DFT results

- PbSi3CGe3 (Amm2): TPSS density of states within about 0.2 eV of the Fermi level 0.262 states/eV per atom
- Zr3TiBi2Sb2 (P3m1): HSE06 elastic constant C33 144.4 GPa, elastic constant C44 91.97 GPa, Poisson's ratio (Hill average) 0.289, longitudinal speed of sound in a polycrystal 4.378 km/s, transverse speed of sound in a polycrystal 2.386 km/s, elastic Debye temperature 272.9 K
- CdHgZn2Se4 (Cm), [100] axis strained uniaxially by +2%: PBEsol lowest optical phonon at the zone centre (negative if imaginary) 24.51 cm⁻¹
- Cd5ZnSe3Te3 (P3m1): PBEsol (remark: doubtful: the gap is so narrow that the bands may be inverted) mean electron mass 0.05 electron masses
- Ca4PdZn (P4/mmm): PBEsol lowest optical phonon at the zone centre (negative if imaginary) 45.21 cm⁻¹, resistivity from phonons at 300 K (in the basal plane) 20.34 μΩ cm, resistivity from phonons at 300 K (along c) 12.39 μΩ cm, electron-phonon coupling constant λ 0.184, electrons' mean free path at 300 K 13.72 nm
- zinc-blende boron monoarsenide, +1% isotropic strain within the (110) plane: r²SCAN computed smallest direct gap 3.239 eV [measured: unstrained BAs (F-43m): smallest direct gap = 4.12 eV (298 K, ellipsometry)]
- Y2TiNbGe2 (P-4m2): r²SCAN volume 21.1 Å³ per atom
- BaMgPt2Zn (I-4m2): r²SCAN resistivity from phonons at 300 K (in the basal plane) 18.50 μΩ cm, resistivity from phonons at 300 K (along c) 17.27 μΩ cm, electron-phonon coupling constant λ 0.234, electrons' mean free path at 300 K 12.70 nm
- Mg2Sc2Pt4B (I4/mmm): r²SCAN+SOC density of states within about 0.2 eV of the Fermi level 0.433 states/eV per atom
- cubic cesium sodium iron chloride, +1.5% [001]/[110] shear strain: LDA net moment 0.50 μB per atom
- Au3NbTe4 (P-43m), -1% biaxial strain in the (110) plane: TM volume 28.9 Å³ per atom
- B3N2P (I-4m2): LDA elastic constant C33 590.1 GPa, elastic constant C44 307.6 GPa, Poisson's ratio (Hill average) 0.139, Vickers hardness (empirical estimate) 40.23 GPa, longitudinal speed of sound in a polycrystal 13.68 km/s, transverse speed of sound in a polycrystal 8.854 km/s